Calculated properties

Within Boltzmann equation in r²SCAN+rVV10, CaZr2I4Cl2 (#164) (temperature: 300) is found to have an orientation-averaged phonon thermal conductivity at 300 K from r²SCAN Boltzmann transport calculations of 5.98 W/(m K). Within Boltzmann equation in r²SCAN, LaZnPO (#166) (temperature: 300, grain: 20) is found to have an orientation-averaged phonon thermal conductivity at 300 K from r²SCAN Boltzmann transport calculations of 8.68 W/(m K), a κ_lat along the lowest-conductivity axis (T = 300 K, BTE, r²SCAN) of 5.72 W/(m K), a κL,max/κL,min at 300 K (r2SCAN, BTE) of 1.78, a mean fractional phonon linewidth at T = 300 K from r²SCAN Boltzmann transport calculations of 2.2 %, a proportion of κL due to wave-like phonon tunnelling at 300 K (Boltzmann equation, r2SCAN) of 2 % and a lattice contribution to the thermal conductivity κ_lat (300 K, 20 nm grains, r2SCAN) of 2.7 W/(m K). Within Boltzmann equation in r²SCAN, LiHgAlF6 (#163) (temperature: 300) is found to have an orientation-averaged phonon thermal conductivity at 300 K from r²SCAN Boltzmann transport calculations of 2.89 W/(m K). HfZrN2Se (#187) (temperature: 300) was studied in Boltzmann equation in r²SCAN, where its orientation-averaged phonon thermal conductivity at 300 K from r²SCAN Boltzmann transport calculations equals 12.50 W/(m K), its lowest directional κL at 300 K (r2SCAN) equals 3.54 W/(m K), its lattice thermal conductivity anisotropy κ_max/κ_min at 300 K (r2SCAN) equals 4.8, its mean relative phonon linewidth at 300 K (r2SCAN) equals 0.7 % and its proportion of κL due to wave-like phonon tunnelling at 300 K (Boltzmann equation, r2SCAN) equals 1 %. chalcopyrite cadmium silicon diarsenide (temperature: 300, grain: 50) was studied in Boltzmann equation in r²SCAN+rVV10, where its orientation-averaged phonon thermal conductivity at 300 K from r²SCAN Boltzmann transport calculations equals 7.43 W/(m K) and its lattice thermal conductivity at 300 K for a grain size of 50 nm (dispersion-corrected r2SCAN) equals 2.4 W/(m K). KZn2ScS4 (P-3m1) (temperature: 300) was studied in Boltzmann equation in r²SCAN, where its orientation-averaged phonon thermal conductivity at 300 K from r²SCAN Boltzmann transport calculations equals 6.42 W/(m K). Within Boltzmann equation in r²SCAN+rVV10, ErOAt (#129) (temperature: 300) is found to have an orientation-averaged phonon thermal conductivity at 300 K from r²SCAN Boltzmann transport calculations of 4.33 W/(m K), a κ_lat along the lowest-conductivity axis (T = 300 K, BTE, r²SCAN) of 0.52 W/(m K), a κL,max/κL,min (r2SCAN+vdW, 300 K) of 12.0, an average frequency-normalised phonon broadening at 300 K from r2SCAN including dispersion interactions of 2.1 % and a proportion of κL due to wave-like phonon tunnelling at 300 K (Boltzmann equation, r2SCAN) of 2 %. Within Boltzmann equation in r²SCAN+rVV10, K3Al2As3 (#11) is found to have an orientation-averaged phonon thermal conductivity at 300 K from r²SCAN Boltzmann transport calculations of 1.25 W/(m K), a κ_lat along the lowest-conductivity axis (T = 300 K, BTE, r²SCAN) of 0.88 W/(m K) and a κL,max/κL,min at 300 K (r2SCAN, BTE) of 1.94.